First-principles data

optB88-vdW//rev-vdW-DF2 predicts that the reaction Rh(EtCp)(CO)2* → Rh(cyclo[C(CHCH3)CHCHCHCH])(CO)2* + H* on Rh(111) precovered with 1.3 (EtCp) per nm² (1.57 nm² cell) (remark: the same calculation in rev-vdW-DF2 missed its lab check on clean surfaces' barriers; the clean surface's value is doubtful) has a transition-state destabilisation relative to the clean surface, both energies referenced to the gas (positive = less stable) of -0.10 eV.

optB88-vdW//rev-vdW-DF2 gives the reaction Ru(dmbd)(CO)3* → Ru(CO)3* + dmbd* on Ru(10-15) precovered with 5.9 O per nm² (1.69 nm² cell, dmbd: 2,3-dimethylbutadiene) (remark: the same calculation in rev-vdW-DF2 missed its lab check on clean surfaces' barriers; the layer rearranges into a higher form than its reference, and a lower one may exist; the search may have missed a lower arrangement of the layer; a lower path, on which other bonds change too, may exist; the clean surface was searched harder than the layer; DFT didn't follow the whole path; it binds differently on the clean surface) a transition-state destabilisation relative to the clean surface, both energies referenced to the gas (positive = less stable) of 1.96 eV.